First-principles data

When La3In2Ga (space group P-3m1) is calculated with PBEsol, the D(E) averaged from about 0.2 eV below to about 0.2 eV above E_F is 0.626 states/eV per atom, the polycrystalline shear modulus in the Voigt-Reuss-Hill approximation is 23.47 GPa, the Hill-averaged Young's modulus is 61.70 GPa, the C11 is 97.79 GPa, the C12 is 39.64 GPa and the C13 is 27.95 GPa.

When Ti3Au (space group P4/mmm) (keeping the Ti3Cu lattice) is calculated with LDA (VWN), the D(E) averaged from about 0.2 eV below to about 0.2 eV above E_F is 0.912 states/eV per atom and the ⟨v_F⟩ is 2.195 10⁵ m/s.